Y2WMoSi2C (Cm), +2% strain along [001], no Poisson relaxation / PBEsol / average DOS within approximately ±0.2 eV of the Fermi level: 0.270 states/eV per atom / total energy per atom referenced to zero strain: 4.720 meV atom⁻¹ / stress along the uniaxial loading direction (positive for tension): 4.377 GPa
MgTi4Ag2Zn (R-3m) / vdW-DF2 / average DOS within approximately ±0.2 eV of the Fermi level: 1.096 states/eV per atom / spin polarisation in the vicinity of the Fermi level: -24.39 % / largest local magnetic moment (spin contribution): 0.836 Bohr magnetons
Ni5SnP (P4/mmm) / OFR2 / average DOS within approximately ±0.2 eV of the Fermi level: 0.589 states/eV per atom
Ca4CdSn2 (R-3m), at 2 GPa / OFR2 / average DOS within approximately ±0.2 eV of the Fermi level: 0.189 states/eV per atom
RuRhCo2Al4 (I4/mmm), biaxially strained by +0.75% in the (001) plane / optB88-vdW / average DOS within approximately ±0.2 eV of the Fermi level: 0.291 states/eV per atom
HfN (P63/mmc), -2.25% strain along [0001], no Poisson relaxation / HSE06 / average DOS within approximately ±0.2 eV of the Fermi level: 0.186 states/eV per atom / total energy per atom referenced to zero strain: 11.49 meV atom⁻¹ / stress along the uniaxial loading direction (positive for tension): -14.48 GPa
Fe3Ge2 (R-3m), spins parallel / TASK / average DOS within approximately ±0.2 eV of the Fermi level: 0.459 states/eV per atom / spin polarisation in the vicinity of the Fermi level: -21.30 % / largest local magnetic moment (spin contribution): 2.472 Bohr magnetons
Ta2TiSi2C5 (P3m1), at 10 GPa / r2SCAN / average DOS within approximately ±0.2 eV of the Fermi level: 0.314 states/eV per atom
La4PtSe3 (Cmmm), +1% uniaxial strain along [010], other dimensions held / PBEsol / average DOS within approximately ±0.2 eV of the Fermi level: 0.648 states/eV per atom / total energy per atom referenced to zero strain: 1.053 meV atom⁻¹ / stress along the uniaxial loading direction (positive for tension): 1.289 GPa
NbIr (P4/mmm), +2% uniaxial strain along [001], other dimensions held / LDA / average DOS within approximately ±0.2 eV of the Fermi level: 0.884 states/eV per atom / Fermi-surface average of vF: 5.953 10⁵ m/s / stress along the uniaxial loading direction (positive for tension): 9.041 GPa
MnTe2 (Cmce), +0.8% biaxial strain in the (001) plane / LDA / average DOS within approximately ±0.2 eV of the Fermi level: 0.717 states/eV per atom / spin polarisation in the vicinity of the Fermi level: -47.56 % / largest local magnetic moment (spin contribution): 2.326 Bohr magnetons / total energy per atom referenced to zero strain: 0.802 meV atom⁻¹ / average in-plane stress (tensile positive): 0.670 GPa [experiment: unstrained MnTe2 (cubic, Pa-3): ordered moment = 5 μB (for Mn, 4.2 K)]
Co2Pt (Cmcm), -3.6% [100] uniaxial strain / PBEsol / average DOS within approximately ±0.2 eV of the Fermi level: 0.790 states/eV per atom / spin polarisation in the vicinity of the Fermi level: -62.49 % / largest local magnetic moment (spin contribution): 1.737 Bohr magnetons / μ_orb of the most magnetic element: 0.053 Bohr magnetons / total energy per atom referenced to zero strain: 12.96 meV atom⁻¹ / stress along the uniaxial loading direction (positive for tension): -9.925 GPa